Computed values

According to r²SCAN, ScZr3Mo8 [R3m] has a mean Bader basin volume (Sc) of 11.1 Å³, a mean Bader basin volume (Zr) of 15.1 Å³ and a mean Bader basin volume (Mo) of 20.2 Å³. At the r2SCAN+rVV10 level, OsNF3 [Cmcm] shows a cohesive energy with spin-orbit coupling of 4.54 eV/atom. According to r2SCAN+rVV10, Cs3NaTh2Se6 [C2/m] has an energy above hull of 0.0 meV/atom, a cohesive energy of 4.53 eV/atom, a density of 5.46 g/cm³ and a formation energy with spin-orbit coupling of -1.829 eV/atom. According to r2SCAN+rVV10, La4AgTe2Se [P2/m] has an elastic constant (C11) of 91.1 GPa, an elastic constant (C12) of 37.9 GPa, an elastic constant (C13) of 49.8 GPa, an elastic constant (C22) of 92.0 GPa, an elastic constant (C23) of 49.7 GPa and an elastic constant (C33) of 79.6 GPa. At the r²SCAN level, HfNiPb [F-43m] shows a volume of 19 Å³/atom. At the r²SCAN level, HfS2 [P2_1/m] shows an elastic constant (C46) of 16.4 GPa. At the r²SCAN level, Ba2Zn6Si3 [P-62m] shows a bulk modulus of 58 GPa. At the r2SCAN+SOC level, NaPbB5O9 [P2_1/c] shows a valence spin splitting of 0.00 meV, a valence spin splitting coefficient α of 0.00 eV Å, a conduction spin splitting of 0.00 meV and a conduction spin splitting coefficient α of 0.00 eV Å. According to r²SCAN, PuMnBe2H8 [P-31m] has an electron mass (in the ab plane) of 39 m_e and an electron mass (along c) of 7.7 m_e. According to r²SCAN, Li2Sn2S3 [C2/m] has a hole mass (along b) of 0.54 m_e, a hole mass (at 10° from c) of 0.58 m_e and a hole mass (at 10° from the normal to the bc plane) of 1.0 m_e. At the HSE level, RbFeP3O9 [P1] shows a sizes of the largest moments within atomic spheres (Fe) of 3.51 μB. At the HSE level, KPbSCl [R3m] shows a calculated band gap of 3.1 eV. According to HSE, CrSn(BO3)2 [P-1] has a calculated least direct gap of 2.88 eV and a calculated band gap with spin-orbit coupling of 2.83 eV. According to r²SCAN, Pb2Cm2O7 [Fd-3m] has a field gradient Vzz (Pb) of 23.7 ×10²¹ V/m² and a field gradient's asymmetry (Pb) of 0.00. At the r²SCAN level, Hf2Pt9Bi [P4/mmm] shows a field gradient Vzz (Hf) of -1.58 ×10²¹ V/m², a field gradient's asymmetry (Hf) of 0.00, a quadrupole coupling size (Hf) of 129 MHz, a highest NQR line (Hf) of 27.6 MHz, a field gradient Vzz (Bi) of 20.2 ×10²¹ V/m² and a field gradient's asymmetry (Bi) of 0.00. According to r²SCAN, La13Mg3 [Amm2] has a mean Bader basin volume (La) of 35.4 Å³ and a mean Bader basin volume (Mg) of 32.4 Å³.